Task: estimate the SevenNet-0+D3(BJ) (machine-learned potential) result for Tl2O2ClBr [Pmm2].
Answer: volume 23.4 Å^3/atom

Task: estimate the PBEsol result for NaNO2 [Imm2].
Answer: formation energy per atom -0.95 eV per atom
In the lab, it shows a formation enthalpy of -359 kJ/mol (orthorhombic, 298 K).